{"compound": "In-Ga-Zn oxide (amorphous, 4:2:3 metal atomic ratio)", "system": "O atom (bonded to 1 In, 1 Ga and 1 Zn at 1.83 to 2.18 Å), quenched, defect-free, sample ID 3", "method": "r2SCAN with semicore states", "remark": "such values missed their lab check; a learned potential made the glass", "¹⁷O quadrupolar coupling constant C_Q [MHz]": 3.46}
{"compound": "monoclinic HfO2", "space_group": "P21/c", "system": "La on Hf's site, charge -1, atom: Hf with 7 O at 2.04 to 2.26 Å, 3.4 Å from the defect", "method": "DFT-r2SCAN", "net Bader charge on Hf in the ground state [e]": 2.63, "defect-induced change in the Bader charge on hafnium [e]": -0.02}
{"compound": "gaseous GaCl(NMe2)", "system": "name: chloro(dimethylamido)gallium", "method": "PBE0-D3(BJ)//ωB97X-D3(BJ)", "remark": "not checked against measurements", "vertical IE [eV]": 8.32, "adiabatic IE [eV]": 7.24, "vertical electron affinity [eV]": 1.63, "adiabatic EA [eV]": 2.28, "VDE (anion) [eV]": 2.81}
{"compound": "In-Ga-Zn oxide (amorphous, 1:3:2 metal atomic ratio)", "system": "O atom (bonded to 1 In and 2 Ga at 1.81 to 2.31 Å), quenched, defect-free, sample ID 4", "method": "DFT-r2SCAN", "remark": "such values missed their lab check; a learned potential made the glass; the sign means little, as η is near 1", "¹⁷O quadrupolar coupling constant C_Q [MHz]": -5.05, "asymmetry η_Q of the quadrupole coupling tensor": 0.97}